DFT results

Ti substituting for Al at the coincidence interface of NiAl(110) with Ta-terminated WC-type TaN(0001), one solute atom per 1.51 nm², matched at 13:20 surface cells, rotated by 16.1°, TaN strained by 1.5% and -0.6% by r²SCAN (remark: not checked against measurements; an idealized interface, with no sites tried inside the TaN) => segregation energy from a substitutional site in bulk NiAl (negative if bound) (most stable site) -0.16 eV
Mn replacing Ni at the coincidence-site interface joining the (110) face of NiAl to the N-terminated (000-1) face of wurtzite AlN, solute on an Ni site 2.7 Å from the interface, one per 0.93 nm², 8:11 cell match, 12.4° rotation, AlN strain 3.7% and -2.7% by r²SCAN (remark: not checked against measurements; an idealized interface, with no sites tried inside the AlN) => segregation energy from a substitutional site in bulk NiAl (negative if bound) -0.61 eV
Ta substituting for Ni at the Σ3 (112)[1-10] symmetric tilt grain boundary in CsCl-type NiAl, one solute atom per 0.80 nm² by r²SCAN (remark: not checked against measurements) => segregation energy from a substitutional site in bulk NiAl (negative if bound) (most stable site) -0.85 eV
Ru substituting for Ni at the coincidence interface of NiAl(110) with bcc Ta(110), one solute atom per 0.70 nm², matched at 2:3 surface cells, rotated by 0°, Ta strained by 0.1% and 0.1% by PBEsol (remark: not checked against measurements; an idealized interface, with no sites tried inside the Ta) => segregation energy from a substitutional site in bulk NiAl (negative if bound) (most stable site) -0.18 eV
Ni-site Co at the coincidence interface of NiAl(110) on O-terminated α-quartz SiO₂(0001), solute on an Ni site 3.1 Å from the interface, one per 1.74 nm², 15:8 cell match, 30° rotation, SiO₂ strain 2.9% and 0.8% by r²SCAN (remark: not checked against measurements; an idealized interface, with no sites tried inside the SiO2; the partner has distorted) => segregation energy from a substitutional site in bulk NiAl (negative if bound) -0.03 eV